With r2SCAN, we obtain for BaAu3In2 [Cmcm, no. 63] a width of hyperbolic range of 0.00 eV and a mean interband ε2 from 800 to 2500 nm of 38. With r2SCAN, we obtain for Mg2Zn [I4/mcm] a width of hyperbolic range of 0.00 eV and a mean interband ε2 from 800 to 2500 nm of 61.